Calculated properties

Ag in fcc Rh (at the Σ5 (001) twist GB), substitutional at Rh site, 2.77 solute atoms/nm² by LAK + Landauer transport (remark: the same calculation in r2SCAN missed its lab check on pure metals' clean boundaries; may not be converged) → excess specific resistance relative to the clean boundary 0.097 fΩ m², resistance-area product 0.473 fΩ m², ⟨R⟩, average electron reflection probability 53.1 %, Landauer conductance divided by cross-sectional area 1.124 ×10¹⁵ S/m²
HCO on the Al/Cu-terminated (101) facet of the θ phase of CuAl2 by r2SCAN+rVV10//rev-vdW-DF2 (remark: the same calculation in rev-vdW-DF2 missed its lab check; the surface itself rearranges) → ΔEf (vs. CH4(g), H2O(g), H2(g)) 1.55 eV
4H-SiC(0001), with one H on each top Si atom, etch step (*C)3Si• + CF4(g) → (*C)3SiF + CF3(g) (the dangling bond taking F from CF4), 0.98 nm² cell by r2SCAN+rVV10 (remark: this method missed its lab check on barriers; on the hexagonally stacked one of this polytype's two terraces; semilocal DFT tends to lower or remove radicals' barriers) → E_act (adsorbed reactants → TS) 1.09 eV, TS energy relative to isolated reactants 0.95 eV, reverse activation barrier with respect to the adsorbed final state 2.25 eV
thermal ABC-type ALD of HfN (A = HfBr4, B = H2, C = NH3) on Hf/N-terminated HfN(100), doses: 10 Pa for 2 s then 100 Pa for 10 s then 100 Pa for 10 s, with 5 s purges by a mean-field microkinetic model on rev-vdW-DF2 (worse than guessing on published processes) (remark: this model missed its lab check; the model lacks some of a nitride's states, so a lack of growth may be false; no growth of HfN; that may be false, as this functional puts deposition too far uphill) → net Hf GPC at 100 °C 0.00 atoms/nm², net N GPC at 100 °C 0.023 atoms/nm², net Hf GPC at 200 °C 0.00 atoms/nm², net N GPC at 200 °C 0.00 atoms/nm², net Hf GPC at 300 °C 0.00 atoms/nm², net N GPC at 300 °C 0.00 atoms/nm²
bare Mo(110), band of the scissor of NH2 bonded to two Mo (2 modes per cell) at the reacting site after the step N2H4 → NH2* + NH2* (N2H4 dissociates at its N-N bond), 1.1 nm² cell by GGA-PBEsol (remark: such values missed their lab check in r2SCAN+rVV10; the product may have lower forms) → harmonic freq. (intensity-weighted avg.) 1455 cm^-1
gaseous Ni(CO)2(NCMe), name: (acetonitrile)dicarbonylnickel by binary-encounter-Bethe (BEB) theory on G0W0 levels//ωB97X-D3(BJ) (remark: not checked against measurements) → total electron-impact ionization cross section at 10 eV 0.417 Å², total electron-impact ionization cross section at 12 eV 0.942 Å², total electron-impact ionization cross section at 15 eV 1.97 Å², total electron-impact ionization cross section at 20 eV 4.81 Å², total electron-impact ionization cross section at 30 eV 9.70 Å², total electron-impact ionization cross section at 50 eV 14.5 Å²
Cu (Fm-3m, #225), ordered alloy with Ru substituting for 1 of 16 Cu atoms, neutral Cu15Ru cell of space group Im-3m, uniaxial tension along [110], other stress components relaxed by r²SCAN (remark: run without spin, though a magnetic state lies lower at the highest stress) → σ_true at 1% tensile strain 1.41 GPa, σ_true at 2.5% tensile strain 3.14 GPa, σ_true at 5% tensile strain 4.84 GPa, σ_true at 6.2% tensile strain 5.16 GPa, σ_true at 6.8% tensile strain 5.20 GPa, σ_true at 7.5% tensile strain 5.15 GPa
RuCp2 adsorbed on bare NiSi(010), in the setting Pnma, whose b is the shortest axis, non-dissociative adsorption, θ = 0.89 nm⁻² by r2SCAN+rVV10 (remark: partly dissociated, with a bond stretched by over 18%; the thin slab distorts; the surface is metastable, as it has a lower form) → surface deformation energy 0.27 eV, adsorbate deformation energy 5.57 eV, adsorbate-surface interaction energy E_int at the adsorbed geometry -8.07 eV, nonlocal dispersion contribution to the adsorption energy -0.88 eV